Q: What does r²SCAN with semicore states give for a Ga atom (bonded to 4 O at 1.83 to 1.90 Å) (the lower in coupling of 2 such) in amorphous In-Ga-Zn oxide (In:Ga:Zn = 1:3:2) (defect-free, quenched sample 1) (remark: such values missed their lab check; a learned potential made the glass)?
A: The ⁷¹Ga quadrupole coupling constant (C_Q) is -24.6 MHz.

Task: estimate the HSE06 on r²SCAN geometries result for a Ga atom (with a share of the trapped electrons; neighbours O at 1.90, 1.91 and 1.98 Å; nearest metal Ga at 2.67 Å; 1.31 Å from the defect) at an O vacancy (charge 0; the missing O was bonded to 1 In and 2 Ga; nearest metals Ga at 1.3 Å, Ga at 1.7 Å, In at 2.5 Å, Ga at 3.1 Å and Ga at 3.4 Å) in amorphous mixed oxide of indium, gallium and zinc in the atomic proportions 1:4:1 (remark: such values missed their lab check; a learned potential made the glass; the sign means little, as η is near 1).
Answer: ⁷¹Ga quadrupole coupling constant (C_Q) 27.9 MHz and η_Q 0.88

Task: estimate the HSE06 on r²SCAN geometries result for a Ga atom (bonded to 4 O; 3.20 Å from the defect) at interstitial H (charge +1; as a hydroxyl; nearest metals In at 2.7 Å, Ga at 2.9 Å, In at 2.9 Å, Ga at 3.2 Å and Ga at 3.3 Å) in amorphous mixed oxide of indium, gallium and zinc in the atomic proportions 1:2:1 (remark: such values missed their lab check; a learned potential made the glass; includes a lasting rearrangement of the glass).
Answer: ⁷¹Ga quadrupole coupling constant (C_Q) 15.6 MHz

Q: What does LAK on r²SCAN geometries give for a Ga atom (bonded to 4 O; 3.81 Å from the defect) at an O vacancy holding one H (charge -1; as H on metal; the missing O was bonded to 1 In, 1 Ga and 1 Zn; nearest metals Zn at 1.5 Å, Ga at 1.9 Å, In at 2.2 Å, Zn at 2.7 Å and In at 3.1 Å) in low-density amorphous InGaZnO4 (5.24 g/cm³) (remark: such values missed their lab check; a learned potential made the glass; metals trap two of the electrons, and in HSE06 such forms are almost never as stable as charge +1)?
A: The ⁷¹Ga quadrupole coupling constant (C_Q) is 15.4 MHz.

Task: estimate the r2SCAN result for a Ga atom (bonded to 4 O; 4.00 Å from the defect) at an O vacancy holding one H (charge +1; as H on metal; the missing O was bonded to 1 In and 2 Zn; nearest metals Zn at 1.8 Å, Zn at 1.9 Å, In at 2.8 Å, Zn at 2.8 Å and Zn at 3.3 Å) in amorphous In-Ga-Zn oxide (In:Ga:Zn = 1:1:2) (remark: such values missed their lab check; a learned potential made the glass; the sign means little, as η is near 1).
Answer: ⁷¹Ga quadrupole coupling constant (C_Q) 17.3 MHz and η_Q 0.95

Task: estimate the r²SCAN with semicore states result for a Ga atom (bonded to 4 O at 1.82 to 1.84 Å) in amorphous mixed oxide of indium, gallium and zinc in the atomic proportions 10:1:1 (melt-quench model no. 1, without defects) (remark: such values missed their lab check; a learned potential made the glass).
Answer: ⁷¹Ga quadrupole coupling constant (C_Q) -13.1 MHz

Q: What does HSE06 on r²SCAN geometries give for a Ga atom (bonded to 4 O; 3.61 Å from the defect) at interstitial H (charge +1; as a hydroxyl; nearest metals In at 2.6 Å, Ga at 2.6 Å, In at 2.7 Å, Ga at 2.7 Å and Ga at 3.0 Å) in amorphous mixed oxide of indium, gallium and zinc in the atomic proportions 2:2:1 (remark: such values missed their lab check; a learned potential made the glass)?
A: The ⁷¹Ga quadrupole coupling constant (C_Q) is 9.4 MHz.

Q: What does r2SCAN give for a Ga atom (bonded to 5 O at 1.88 to 1.99 Å) in Ga-Zn-O in the amorphous phase (Ga:Zn at. ratio 5:1) (melt-quench model no. 1, without defects) (remark: such values missed their lab check; a learned potential made the glass)?
A: The ⁷¹Ga quadrupole coupling constant (C_Q) is 12.1 MHz and the η_Q is 0.42.

Task: estimate the HSE06 on r²SCAN geometries result for a Ga atom (bonded to 4 O; 2.61 Å from the defect) at interstitial H (charge +1; as a hydroxyl; nearest metals In at 2.6 Å, Ga at 2.6 Å, In at 2.7 Å, Ga at 2.8 Å and In at 2.8 Å) in amorphous In-Ga-Zn oxide (In:Ga:Zn = 2:1:1) (remark: such values missed their lab check; a learned potential made the glass; the sign means little, as η is near 1).
Answer: ⁷¹Ga quadrupole coupling constant (C_Q) -20.0 MHz

Task: estimate the HSE06 on r²SCAN geometries result for a Ga atom (bonded to 4 O at 1.81 to 1.90 Å) (the lower in coupling of 2 such) in amorphous Ga2O3 (melt-quench model no. 1, without defects) (remark: such values missed their lab check; a learned potential made the glass).
Answer: ⁷¹Ga quadrupole coupling constant (C_Q) -23.3 MHz

Task: estimate the HSE06 on r²SCAN geometries result for a Ga atom (bonded to 5 O at 1.88 to 2.08 Å) in amorphous mixed oxide of indium, gallium and zinc in the atomic proportions 2:3:1 (melt-quench model no. 1, without defects) (remark: such values missed their lab check; a learned potential made the glass).
Answer: ⁷¹Ga quadrupole coupling constant (C_Q) 16.8 MHz

Task: estimate the HSE06 on r²SCAN geometries result for a Ga atom (bonded to 4 O; 3.99 Å from the defect) at interstitial H (charge -1; as a hydroxyl; nearest metals Zn at 2.4 Å, Zn at 2.5 Å, In at 2.6 Å, In at 2.6 Å and In at 2.7 Å) in amorphous mixed oxide of indium, gallium and zinc in the atomic proportions 2:1:3 (remark: such values missed their lab check; a learned potential made the glass; metals trap two of the electrons, and in HSE06 such forms are almost never as stable as charge +1; includes a lasting rearrangement of the glass).
Answer: ⁷¹Ga quadrupole coupling constant (C_Q) -14.5 MHz

Q: What does LAK on r²SCAN geometries give for a Ga atom (bonded to 5 O; 2.21 Å from the defect) at interstitial H (charge -1; as H on metal; nearest metals Ga at 1.5 Å, Ga at 2.2 Å, Ga at 2.8 Å, Ga at 3.1 Å and Ga at 3.7 Å) in In-Ga-O in the amorphous phase (In:Ga at. ratio 1:2) (remark: such values missed their lab check; a learned potential made the glass; usually not the lowest form at this charge; includes a lasting rearrangement of the glass)?
A: The ⁷¹Ga quadrupole coupling constant (C_Q) is -24.0 MHz.

Q: What does HSE06 on r²SCAN geometries give for a Ga atom (bonded to 4 O at 1.83 to 1.99 Å) in amorphous mixed oxide of indium, gallium and zinc in the atomic proportions 1:3:6 (melt-quench model no. 3, without defects) (remark: such values missed their lab check; a learned potential made the glass)?
A: The ⁷¹Ga quadrupole coupling constant (C_Q) is 24.9 MHz.

Q: What does r2SCAN give for a Ga atom (bonded to 4 O; 3.65 Å from the defect) at an O vacancy holding two H (charge +2; as one H on metal and a hydroxyl; the missing O was bonded to 2 In, 1 Ga and 1 Zn; nearest metals Ga at 1.9 Å, Zn at 2.4 Å, In at 2.7 Å, In at 3.0 Å and In at 3.7 Å) in amorphous mixed oxide of indium, gallium and zinc in the atomic proportions 3:2:1 (remark: such values missed their lab check; a learned potential made the glass)?
A: The ⁷¹Ga quadrupole coupling constant (C_Q) is -15.0 MHz and the η_Q is 0.52.

Task: estimate the LAK on r²SCAN geometries result for a Ga atom (bonded to 4 O; 3.09 Å from the defect) at an O vacancy holding one H (charge -1; as H on metal; the missing O was bonded to 2 Ga and 2 Zn; nearest metals Ga at 1.3 Å, Zn at 1.8 Å, Zn at 2.1 Å, Zn at 3.2 Å and Zn at 3.4 Å) in amorphous Ga-Zn oxide (Ga:Zn = 1:1) (remark: such values missed their lab check; a learned potential made the glass; metals trap two of the electrons, and in HSE06 such forms are almost never as stable as charge +1).
Answer: ⁷¹Ga quadrupole coupling constant (C_Q) -13.8 MHz

Q: What does r2SCAN give for a Ga atom (with a share of the trapped electrons; neighbours O at 1.87, 1.88 and 1.95 Å; nearest metal Zn at 2.72 Å; 1.56 Å from the defect) at an O vacancy (charge 0; the missing O was bonded to 1 Ga and 2 Zn; nearest metals Ga at 1.6 Å, Zn at 1.7 Å, Zn at 1.8 Å, In at 3.0 Å and Ga at 3.4 Å) in amorphous mixed oxide of indium, gallium and zinc in the atomic proportions 5:1:3 (remark: such values missed their lab check; a learned potential made the glass)?
A: The ⁷¹Ga quadrupole coupling constant (C_Q) is 14.0 MHz and the η_Q is 0.10.

Q: What does r2SCAN give for a Ga atom (bonded to 4 O at 1.82 to 1.88 Å) in amorphous mixed oxide of indium, gallium and zinc in the atomic proportions 3:1:2 (melt-quench model no. 4, without defects) (remark: such values missed their lab check; a learned potential made the glass)?
A: The ⁷¹Ga quadrupole coupling constant (C_Q) is -13.4 MHz and the η_Q is 0.24.

Task: estimate the LAK on r²SCAN geometries result for a Ga atom (bonded to 5 O; 3.15 Å from the defect) at an O vacancy (charge +2; the missing O was bonded to 3 In and 1 Ga; nearest metals In at 2.1 Å, Ga at 2.1 Å, In at 2.4 Å, In at 2.7 Å and Ga at 3.1 Å) in In-Ga-O in the amorphous phase (In:Ga at. ratio 2:1) (remark: such values missed their lab check; a learned potential made the glass).
Answer: ⁷¹Ga quadrupole coupling constant (C_Q) -22.7 MHz

Q: What does LAK on r²SCAN geometries give for a Ga atom (bonded to 4 O; 3.46 Å from the defect) at an O vacancy (charge 0; the missing O was bonded to 1 Ga and 2 Zn; nearest metals Zn at 1.4 Å, Ga at 1.5 Å, Zn at 2.2 Å, Ga at 3.2 Å and Ga at 3.5 Å) in Ga-Zn-O in the amorphous phase (Ga:Zn at. ratio 1:2) (remark: such values missed their lab check; a learned potential made the glass)?
A: The ⁷¹Ga quadrupole coupling constant (C_Q) is -9.9 MHz.

Task: estimate the LAK on r²SCAN geometries result for a Ga atom (bonded to 5 O; 2.95 Å from the defect) at an O vacancy holding two H (charge 0; as two H on metals; the missing O was bonded to 3 In and 1 Zn; nearest metals Zn at 2.1 Å, In at 2.2 Å, In at 2.3 Å, In at 2.5 Å and Zn at 3.1 Å) in amorphous In-Ga-Zn oxide (In:Ga:Zn = 4:2:3) (remark: such values missed their lab check; a learned potential made the glass).
Answer: ⁷¹Ga quadrupole coupling constant (C_Q) 13.1 MHz

Task: estimate the r2SCAN result for a Ga atom (bonded to 4 O at 1.82 to 1.96 Å) in In-Ga-O in the amorphous phase (In:Ga at. ratio 1:1) (melt-quench model no. 1, without defects) (remark: such values missed their lab check; a learned potential made the glass).
Answer: ⁷¹Ga quadrupole coupling constant (C_Q) 24.2 MHz and η_Q 0.75

Task: estimate the HSE06 on r²SCAN geometries result for a Ga atom (bonded to 4 O; 3.14 Å from the defect) at an O vacancy (charge +2; the missing O was bonded to 2 In and 1 Zn; nearest metals In at 2.3 Å, In at 2.4 Å, Zn at 2.8 Å, In at 2.8 Å and In at 3.1 Å) in amorphous In-Ga-Zn oxide (In:Ga:Zn = 2:1:2) (remark: such values missed their lab check; a learned potential made the glass).
Answer: ⁷¹Ga quadrupole coupling constant (C_Q) -10.2 MHz

Q: What does HSE06 on r²SCAN geometries give for a Ga atom (bonded to 5 O at 1.85 to 2.07 Å) (the higher in coupling of 2 such) in In-Ga-O in the amorphous phase (In:Ga at. ratio 1:5) (melt-quench model no. 1, without defects) (remark: such values missed their lab check; a learned potential made the glass)?
A: The ⁷¹Ga quadrupole coupling constant (C_Q) is -22.2 MHz.